Simulation summary

## a-HfO2 (6.7 OH/nm²), tetrakis(dimethylamido)hafnium adsorbed on a full inhibitor layer of butanethiol (bound by BuSH + OH* → C4H9S* + H2O; 3.3 per nm²), less one molecule per cell,, 1.19 nm² periodic slab, gas held at 10 Pa
transition-state theory on HSE06-D3(BJ)//r²SCAN+rVV10 results
remark: not checked against measurements; one patch of a glass that a learned potential made; with estimated vibrations
log10(θ) at adsorption-desorption equilibrium for the intact molecule, 250 °C, reactions ignored: -10.3